compound & symmetry & theory & E_form [eV atom⁻¹] \\
\hline
Ca2PbSnTe4 & P4/mmm & r²SCAN & -1.15 \\
YHBr2 & P63/mmc & r2SCAN+rVV10 & -1.76 \\
CoAsP₂ & #44 & r2SCAN+rVV10 & -0.42 \\
ZrIn₃ & #139 & GGA-PBE & -0.23 \\
BiScV₂O₈ & #119 & r2SCAN+rVV10 & -2.63 \\
BaIr₂Zn₂B & #123 & r²SCAN & -0.46 \\
CoWN₂ & #194 & r²SCAN & -0.35 \\
LiSrCoO₃ & #123 & r2SCAN+U & -1.76 \\
MnSbF8 & P-1 & r2SCAN+U+rVV10 & -2.53 \\
CsCr₂F₅ & #189 & r2SCAN+U & -2.71 \\
CsVN₂ & #227 & r²SCAN & -0.97 \\
CrV₄O₆ & #1 & HSE & -2.49 \\